PET-OMAD-S (machine-learned potential) predicts that CaCdC2O6 (#148) has an atomic volume of 11.8 Å^3/atom.